First-principles data

Calculations on ZrLaN2(10-14) (No. 166) with r2SCAN meta-GGA (remark: on (10−14), O next to La and Zr, H to N) yield a final-state energy for H2O dissociation onto adjacent sites (r2SCAN) of -1.63 eV.
With r2SCAN meta-GGA, we obtain for Ga2RuNp(112) (No. 63) (remark: on (112), O next to Np, H to Ru) a final-state energy for H2O dissociation onto adjacent sites (r2SCAN) of -1.34 eV.